Simulation summary

compound	space group	method	hole mass (harmonic mean over directions) [m_e]
Ge2SeTe	Pmn21	GLLB-SC	0.234